DFT results

1. pyrite-type stannic oxide, holes: r²SCAN with spin–orbit coupling thermoelectric power (TEP) at 300 K with doping of 1e+18 per cubic centimetre 815 μV/K, thermoelectric power (TEP) at 300 K with doping of 1e+19 per cubic centimetre 617 μV/K, thermoelectric power (TEP) at 300 K with doping of 1e+20 per cubic centimetre 419 μV/K, thermoelectric power (TEP) at 300 K with doping of 1e+21 per cubic centimetre 223 μV/K
2. strontium hydride bromide (P4/nmm), holes: r²SCAN with spin–orbit coupling thermoelectric power (TEP) at 300 K with doping of 1e+18 per cubic centimetre 503 μV/K, thermoelectric power (TEP) at 300 K with doping of 1e+19 per cubic centimetre 308 μV/K, thermoelectric power (TEP) at 300 K with doping of 1e+20 per cubic centimetre 136 μV/K, thermoelectric power (TEP) at 300 K with doping of 1e+21 per cubic centimetre 92 μV/K